r²SCAN-D4//ωB97X-D3(BJ) gives the gas-phase reaction e + VO(OH) → OH⁺ + VO + 2e (remark: not checked against measurements) a thermochemical threshold energy at 0 K of 17.25 eV.
PBE0-D3(BJ)//ωB97X-D3(BJ) predicts that the gas-phase EI fragmentation pathway InFCl + e⁻ → InCl + F⁺ + 2e⁻ (remark: not checked against measurements) has a thermochemical threshold energy at 0 K of 20.09 eV.
r²SCAN-D4//ωB97X-D3(BJ) predicts that the gas-phase dissociative electron attachment e⁻ + MnMe(CO)4 → Mn(CO)4 + CH3⁻ (remark: not checked against measurements; a ground state's spin is unsure) has a thermochemical threshold energy at 0 K of 2.18 eV.
r²SCAN-D4//ωB97X-D3(BJ) gives the gas-phase dissociative ionization e⁻ + Mg(thd)2 → Mg(thd)⁺ + thd + 2 e⁻ (thd: 2,2,6,6-tetramethyl-3,5-heptanedionato) (remark: not checked against measurements) a thermochemical threshold energy at 0 K of 11.32 eV.